DFT results

Within hybrid DFT (HSE06), BaCaCdGa2GeO8 in Pc is found to have a calculated minimum direct band gap of 4.20 eV.